First-principles data

K2MnV2O7 (P-421m), Zr substituting for V, 1 in 4 | hybrid DFT (HSE06) (remark: doubtful) | calculated widest DOS gap near the Fermi level E_F 1.649 eV
GeCrTe3, 2D sheet | LAK | calculated widest DOS gap near the Fermi level E_F 0.587 eV | calculated electronic gap between occupied and empty levels 0.587 eV
Cd2Zn2S3Se (Pmm2), neutral sulfur monovacancy (V_{S}) (next to 2 Cd and 2 Zn), 32-atom cell | DFT-LDA | calculated widest DOS gap near the Fermi level E_F 1.611 eV | calculated electronic gap between occupied and empty levels 1.611 eV
BiSbSTe2, phosphorus substitutional on tellurium (P_{Te}) (next to 2 Bi and 1 Sb) in a sheet, 12.5% P | hybrid DFT (HSE06) | calculated widest DOS gap near the Fermi level E_F 1.043 eV | calculated electronic gap between occupied and empty levels 0.000 eV
LaYTa2O8 (P2), neutral oxygen monovacancy (V_{O}) (site 2 of 4), 24-atom cell | HSE06@PBE | calculated widest DOS gap near the Fermi level E_F 3.492 eV | calculated electronic gap between occupied and empty levels 2.112 eV
LuAl3O6 (R3) | DFT (PBEsol) | calculated widest DOS gap near the Fermi level E_F 5.157 eV | calculated electronic gap between occupied and empty levels 5.157 eV
vacancy-ordered double perovskite rubidium hexabromostannate (Fm-3m) | hybrid DFT (HSE06) (remark: doubtful) | calculated widest DOS gap near the Fermi level E_F 2.328 eV
Si3Ge3N8 (Cc), Se substituting for N (site 4 of 8), 1 in 16 | PBEsol+D3 | calculated widest DOS gap near the Fermi level E_F 1.531 eV | calculated electronic gap between occupied and empty levels 0.000 eV
ordered HgSe0.5Te0.5 (R3m) | PBE0 | calculated widest DOS gap near the Fermi level E_F 1.016 eV | calculated electronic gap between occupied and empty levels 1.016 eV
Sc2InAlN4 (P2/m) | hybrid DFT (HSE06) | calculated widest DOS gap near the Fermi level E_F 2.630 eV | calculated electronic gap between occupied and empty levels 2.630 eV
Pb4CdSTe4 (Cm), neutral Te-on-Pb antisite (site 2 of 4), 30-atom cell | SCAN | calculated widest DOS gap near the Fermi level E_F 0.526 eV | calculated electronic gap between occupied and empty levels 0.526 eV
corundum (aluminum oxide), zirconium substitutional on aluminum (Zr_{Al}), 1 in 16 | SCAN | calculated widest DOS gap near the Fermi level E_F 5.718 eV | calculated electronic gap between occupied and empty levels 0.000 eV [observed: undoped Al2O3 (α (corundum), R-3c): band gap 9.0 eV (approximate value)]